DFT results

In3BP3Sb in Amm2
functional: DFT (r2SCAN)
me*: 0.08 m0

Sr3As2P in P-62m
functional: TM
formation energy: -1.12 eV/atom

TaNiSi (tantalum nickel silicide) in C2/m
functional: r²SCAN+rVV10
density of states N(E) averaged over approximately EF ± 0.2 eV: 0.435 states/eV per atom

BaSr2CoSi2O8 in P-3m1
functional: CAM-B3LYP
remark: doubtful: the result may have an error that comes from the set-up or the analysis
elastic stiffness coefficient c44: 58.17 GPa